DFT (r2SCAN) predicts that Ca2LaNi2Pt7 in No. 166 (remark: metallic, and in good metals electrons carry most of the heat) has a B/G of 2.42, a speed of sound (longitudinal) of 4.31 km/s, a shear wave velocity of 2.22 km/s, a Debye sound velocity vD of 2.49 km/s, a characteristic Debye temperature Θ of 284 K and a glass limit of κ_lat of 0.72 W/m-K.

r2SCAN+rVV10 gives Ba2CuAsO in No. 11 a B/G of 1.90, a speed of sound (longitudinal) of 4.04 km/s, a shear wave velocity of 2.25 km/s, a Debye sound velocity vD of 2.50 km/s, a characteristic Debye temperature Θ of 258 K and a glass limit of κ_lat of 0.57 W/m-K.

DFT (r2SCAN) predicts that NiAl2 in No. 139 (remark: metallic, and in good metals electrons carry most of the heat) has a B/G of 1.60, a speed of sound (longitudinal) of 7.38 km/s, a shear wave velocity of 4.31 km/s, a Debye sound velocity vD of 4.78 km/s, a characteristic Debye temperature Θ of 578 K and a glass limit of κ_lat of 1.5 W/m-K.

DFT (r2SCAN) predicts that Mg3Zn2Ga9 in Immm (remark: metallic, and in good metals electrons carry most of the heat) has a B/G of 8.95, a speed of sound (longitudinal) of 3.60 km/s, a shear wave velocity of 1.12 km/s, a Debye sound velocity vD of 1.28 km/s, a characteristic Debye temperature Θ of 146 K and a glass limit of κ_lat of 0.48 W/m-K.

r2SCAN+U gives Ca2MnCrO6 in No. 2 a B/G of 1.88, a speed of sound (longitudinal) of 8.58 km/s, a shear wave velocity of 4.79 km/s, a Debye sound velocity vD of 5.34 km/s, a characteristic Debye temperature Θ of 728 K and a glass limit of κ_lat of 2.1 W/m-K.

DFT (r2SCAN) gives Ni3Zn2B in C2/m (remark: metallic, and in good metals electrons carry most of the heat) a B/G of 2.54, a speed of sound (longitudinal) of 5.75 km/s, a shear wave velocity of 2.92 km/s, a Debye sound velocity vD of 3.27 km/s, a characteristic Debye temperature Θ of 447 K and a glass limit of κ_lat of 1.4 W/m-K.

r2SCAN+U predicts that MnHfO4 in No. 13 has a B/G of 2.11, a speed of sound (longitudinal) of 5.91 km/s, a shear wave velocity of 3.19 km/s, a Debye sound velocity vD of 3.56 km/s, a characteristic Debye temperature Θ of 488 K and a glass limit of κ_lat of 1.4 W/m-K.

DFT (r2SCAN) predicts that W2CrB2 in P4/mbm (remark: metallic, and in good metals electrons carry most of the heat) has a B/G of 1.53, a speed of sound (longitudinal) of 6.66 km/s, a shear wave velocity of 3.94 km/s, a Debye sound velocity vD of 4.36 km/s, a characteristic Debye temperature Θ of 593 K and a glass limit of κ_lat of 1.7 W/m-K.